Calculated properties

formula; space group; system; functional; remark; result
A7 Sb; -; lead at a substitutional site (Pb_{Sb}), site fraction 1/32; PBEsol; -; density of states within about 0.4 eV of the Fermi level 0.271 states/eV per atom
WZrS₃Se; P3m1; neutral sulfur-on-selenium antisite defect (S_{Se}), calculated in a cell of 24 atoms; PBE; -; density of states within about 0.4 eV of the Fermi level 0.191 states/eV per atom
Co3Ir; Pm-3m; -; r2SCAN; -; "density of states within about 0.4 eV of the Fermi level 0.945 states/eV per atom; spin polarisation near the Fermi level -52.37 %; largest spin moment on one atom 1.980 μB"
orthorhombic ZrSrO₃ (100) surface; Pnma; thickness t = 11.6 Å; PBE; doubtful: it includes the strain energy of another functional's geometry; surface energy 1.1 J/m²